Calculated properties

1. NbSiB in Cmcm: r2SCAN electrical resistivity at 300 K 9.6 uOhm cm
2. ZnAs2N4 in #227, temperature: 300, bands: hse06, carriers: electrons, doping: 19: perturbation theory (r2SCAN) ε_∞ (AMSET input) 6.7
3. LiCu3HfTe4 in P-43m: r2SCAN+rVV10 highest hole effective mass in any crystal direction 0.67 m₀, splitting between the top two valence bands at the VBM 0.00 eV, minimum energy separation to the next conduction band for states near the CBM 0.25 eV, smallest energy separation to the next band among states near the valence band maximum 0.00 eV, electron Fermi surface complexity factor 5.3
4. B2O3 in #5, gap: HSE06, wavelength: 200, thickness: 500: r2SCAN+rVV10 with independent particles and HSE06's gap, where absorption reaches 1 per μm (remark: by direct transitions alone, 0.23 eV above the indirect gap) threshold energy hν for an absorption coefficient of 1 per micron 8.45 eV
5. NaLiBa2Bi2 in P-6m2: r2SCAN+rVV10 average volume per atom 34.6 A^3/atom
6. NH4Cl in #215: r2SCAN+rVV10 mass per unit volume 1.62 g cm⁻³, energy relative to competing phases -92 meV/atom, atomisation energy per atom 3.28 eV/atom; vs experimental value: NH4Cl (solid, Pm-3m): density = 1.527 g/cm³ (298 K, cubic), cohesive energy = 1780 kJ/mol (standard enthalpy of atomisation)
7. Mn2SeS in #194: r2SCAN average volume per atom 18.5 A^3/atom
8. Cs3GeI3Br2 in Amm2: r2SCAN+rVV10 average volume per atom 45.7 A^3/atom
9. Ba3Th3Sb2As4 in P-3m1: r2SCAN+rVV10 electron effective mass 0.26 m₀
10. YRh in #62: r2SCAN mass per unit volume 7.60 g cm⁻³, atomisation energy per atom 5.57 eV/atom, density of states at the Fermi level 0.306 per eV per atom
11. CsLiO in #14: r2SCAN mass per unit volume 4.23 g cm⁻³, energy relative to competing phases 26 meV/atom, atomisation energy per atom 3.22 eV/atom
12. CdCl2-type NiI2 in #166: r2SCAN+rVV10, averaged at 300 K average hole effective mass 1.67 m₀
13. BaPtPH in #198: r2SCAN enthalpy of formation -0.90 eV/atom
14. LuIn8P9S36 in I-4: r2SCAN+rVV10 frequency of the lowest-lying optic mode at the zone centre 15 1/cm, highest zone-centre phonon wavenumber with the longitudinal-optical (LO) correction 577 1/cm, average polar-mode frequency ⟨ω⟩ 67 1/cm
15. CaPb2F6 in P-3m1: r2SCAN average volume per atom 16.0 A^3/atom
16. Cs2S in #164: r2SCAN+rVV10 mass per unit volume 3.75 g cm⁻³, energy relative to competing phases 130 meV/atom, atomisation energy per atom 2.69 eV/atom; vs experimental value: Cs2S (Pnma): density = 4.15 g/cm³ (pycnometric), cohesive energy = 2.74 eV per atom (heats of formation)
17. TiSi2 in #139: rev-vdW-DF2 magnetic moment 0.00 μ_B/atom
18. Dy5S6 in C2/m: r2SCAN enthalpy of formation -2.38 eV/atom
19. PbTiF6 in R-3: r2SCAN mass per unit volume 5.91 g cm⁻³, energy relative to competing phases -27 meV/atom, atomisation energy per atom 4.88 eV/atom
20. CuAuCl4 in #15: optB86b-vdW average volume per atom 25.4 A^3/atom
21. ZrO(CO3) in #38: r2SCAN+rVV10 magnetic moment 0.00 μ_B/atom
22. Nb4CoP in P4/mcc: r2SCAN mass per unit volume 8.18 g cm⁻³, energy relative to competing phases 74 meV/atom, atomisation energy per atom 6.09 eV/atom, density of states at the Fermi level 0.76 per eV per atom; vs experimental value: density = 8.2 g/cm³ (Nb4CoSi type, X-ray density, X-ray diffraction)
23. delta-AuSn in #194: r2SCAN mass per unit volume 11.39 g cm⁻³, energy relative to competing phases -43 meV/atom, atomisation energy per atom 3.47 eV/atom, density of states at the Fermi level 0.32 per eV per atom; vs experimental value: density = 11.6 g/cm³ (NiAs type)
24. Na2CrO4 in #148: r2SCAN magnetic moment 0.00 μ_B/atom